According to LAK on r2SCAN geometries, an O atom (bonded to 1 In, 1 Ga and 2 Zn; 3.72 Å from the defect) at an O vacancy (charge 0; the missing O was bonded to 1 In, 1 Ga and 1 Zn; nearest metals In at 1.7 Å, Zn at 2.0 Å, Ga at 2.1 Å, Zn at 2.8 Å and Ga at 3.1 Å) in amorphous InGaZnO4 cooled from the melt at 3 K/ps (remark: such values missed their lab check; a learned potential made the glass; it may ionize in a larger cell) has a ¹⁷O quadrupolar coupling constant C_Q of 1.04 MHz.
At the LAK on r2SCAN geometries level, an O atom (bonded to 2 Ga and 1 Zn; 2.52 Å from the defect) at interstitial H (charge -1; as H on metal; nearest metals Ga at 1.6 Å, Zn at 2.1 Å, Ga at 2.7 Å, Ga at 3.1 Å and Ga at 3.2 Å) in amorphous multicomponent oxide with In, Ga and Zn cations in a mole ratio of 1:2:1 (remark: such values missed their lab check; a learned potential made the glass; usually not the lowest form at this charge; includes a lasting rearrangement of the glass) shows a ¹⁷O quadrupolar coupling constant C_Q of 4.77 MHz.